PET-OMat-S+D3(BJ) (machine-learned potential) gives anatase (TiO$_2$) (+1% axial strain in the [110] direction) a strain energy E$_s$ of 0.585 meV per atom and a uniaxial stress (+ tensile, − compressive) of 1.674 GPa.

PET-OMAD-S (machine-learned potential) predicts that MgScGe$_2$ (magnesium scandium germanide) (space group Amm2) ((001) plane strained biaxially by +1.6%, remaining dimensions unchanged) has a strain energy E$_s$ of 5.444 meV per atom and an average in-plane stress (tensile positive) of 2.786 GPa.

PBEsol predicts that rock-salt SnSe (space group Fm-3m) (+2% biaxial strain in the (001) plane, other dimensions held) has a strain energy E$_s$ of 8.806 meV per atom and an average in-plane stress (tensile positive) of 2.783 GPa.

PET-OMat-S (machine-learned potential) predicts that ZrTa$_2$W$_3$C$_6$ (zirconium tantalum tungsten carbide) (space group Cm) (-1.6% axial strain in the [010] direction) has a strain energy E$_s$ of 3.382 meV per atom and a uniaxial stress (+ tensile, − compressive) of -6.258 GPa.

GFN1-xTB (tight binding) predicts that ordered GaP$_{0.25}$As$_{0.5}$Sb$_{0.25}$ (space group Pm) ((001) plane strained biaxially by -3.6%, remaining dimensions unchanged) has a strain energy E$_s$ of 31.06 meV per atom and an average in-plane stress (tensile positive) of -6.074 GPa.

GFN1-xTB (tight binding) predicts that ordered In$_{0.5}$Ga$_{1.5}$O$_3$ (space group Cm) ((001) plane strained biaxially by +4.5%, remaining dimensions unchanged) has a strain energy E$_s$ of 36.56 meV per atom and an average in-plane stress (tensile positive) of 9.844 GPa.

PBEsol predicts that InGa2N3 (space group P63mc) (+3% uniaxial strain along [11-20], other dimensions held) has a strain energy E$_s$ of 8.532 meV per atom and a uniaxial stress (+ tensile, − compressive) of 7.697 GPa.

PET-OMat-S+D3(BJ) (machine-learned potential) gives ordered ZnSe$_{0.4}$Te$_{0.6}$ (space group I$\bar{4}$m2) (+3% axial strain in the [001] direction) a strain energy E$_s$ of 2.861 meV per atom and a uniaxial stress (+ tensile, − compressive) of 1.223 GPa.

PET-OMat-S (machine-learned potential) gives WMo$_2$Si$_6$ (tungsten molybdenum silicide) (space group C222) (+2% isotropic strain within the (010) plane) a strain energy E$_s$ of 14.38 meV per atom and an average in-plane stress (tensile positive) of 8.312 GPa.

SevenNet-l3i5 (machine-learned potential) predicts that the Li-Lu-Pt compound LiLu$_2$Pt (space group Fm$\bar{3}$m) (-0.8% axial strain in the [001] direction) has a strain energy E$_s$ of 0.207 meV per atom and a uniaxial stress (+ tensile, − compressive) of -0.406 GPa.

PET-OMAD-S (machine-learned potential) gives GeSi$_2$N$_4$ (space group Pm) (-1% axial strain in the [010] direction) a strain energy E$_s$ of 1.495 meV per atom and a uniaxial stress (+ tensile, − compressive) of -4.291 GPa.

PBE gives Rb$_3$TiF$_7$ (rubidium titanium fluoride) (space group P4/mbm) (-1.5% axial strain in the [100] direction) a strain energy E$_s$ of 0.347 meV per atom and a uniaxial stress (+ tensile, − compressive) of -0.262 GPa.

PBE predicts that ordered InSb$_{0.5}$As$_{0.5}$ (space group P$\bar{4}$m2) (+3% axial strain in the [001] direction) has a strain energy E$_s$ of 3.707 meV per atom and a uniaxial stress (+ tensile, − compressive) of 1.238 GPa.

PBE predicts that ScTaO$_4$ (scandium tantalum oxide) (space group Cmc2$_1$) (+2.4% uniaxial deformation along [100], cell otherwise fixed) has a strain energy E$_s$ of 5.185 meV per atom and a uniaxial stress (+ tensile, − compressive) of 5.794 GPa.

LDA gives PbAlS$_2$F (space group P4/mmm) (under +6.75% shear between [001] and [100]) a strain energy E$_s$ of 13.24 meV per atom and a shear stress τ of 3.768 GPa.

PBEsol gives ordered Mg$_{0.4}$Zn$_{0.6}$O (space group R3m) ((10$\bar{1}$0) plane strained biaxially by -3%, remaining dimensions unchanged) a strain energy E$_s$ of 22.25 meV per atom and an average in-plane stress (tensile positive) of -10.26 GPa.

PET-OMat-S (machine-learned potential) predicts that SrPbNd$_4$O$_8$ (strontium lead neodymium oxide) (space group Amm2) (+1.5% isotropic strain within the (010) plane) has a strain energy E$_s$ of 4.743 meV per atom and an average in-plane stress (tensile positive) of 2.862 GPa.

SevenNet-0 (machine-learned potential) gives Sr$_2$ZrSnO$_6$ (strontium zirconium tin oxide) (space group C2/m) (+0.75% isotropic strain within the (001) plane) a strain energy E$_s$ of 1.212 meV per atom and an average in-plane stress (tensile positive) of 1.828 GPa.

RPBE predicts that NaCuSe (sodium copper selenide) (space group P4/nmm) (+2.4% axial strain in the [110] direction) has a strain energy E$_s$ of 1.234 meV per atom and a uniaxial stress (+ tensile, − compressive) of 0.787 GPa.

PET-MAD-S 1.6 (machine-learned potential) predicts that ThCr2Si2-type BaRu2As2 (space group I4/mmm) (-1.5% biaxial strain in the (001) plane) has a strain energy E$_s$ of 5.006 meV per atom and an average in-plane stress (tensile positive) of -2.508 GPa.

PET-OMat-S (machine-learned potential) predicts that the Co-Ni-Zn-Sn compound CoNiZnSn (space group P4mm) ((001) plane strained biaxially by +2.4%, remaining dimensions unchanged) has a strain energy E$_s$ of 13.06 meV per atom and an average in-plane stress (tensile positive) of 5.945 GPa.

PBEsol gives CoNiSi$_4$ (cobalt nickel silicide) (space group P4/mmm) ((001) plane strained biaxially by +2%, remaining dimensions unchanged) (remark: doubtful) a strain energy E$_s$ of 11.46 meV per atom.

MACE-MPA-0 (machine-learned potential) predicts that the Ir-Rh compound Ir$_3$Rh (space group C2/m) (under +3.38% shear between [100] and [010]) has a strain energy E$_s$ of 9.367 meV per atom and a shear stress τ of 6.191 GPa.

PBE+D3(BJ) gives CaBi$_2$SnO$_6$ (calcium bismuth tin oxide) (space group R$\bar{3}$) (+1.5% isotropic strain within the (0001) plane) a strain energy E$_s$ of 4.572 meV per atom and an average in-plane stress (tensile positive) of 3.098 GPa.